Computed values

formula, space group, case, method, result
Al1 In1 O3, "Cm, #8", -, PBEsol, density 5.675 g/cm³; mean distance to the nearest neighbour 1.898 Å; lattice constant a 12.04 Å; lattice constant b 3.137 Å; lattice constant c 5.915 Å; β of the conventional cell 96.01 °
BeCdHgSe3, P3m1, "(11-20) surface, 6.1 Å film", HSE06, calculated smallest direct gap 2.323 eV
S2 Se2 Te1 Zn5, "Imm2, #44", "(100) facet, 8.0 Å film", r2SCAN, ionization potential 5.47 eV
Al1 Co1 Ru1, "I4mm, #107", "(100) facet, 5.7 Å film", PBEsol, work function 4.67 eV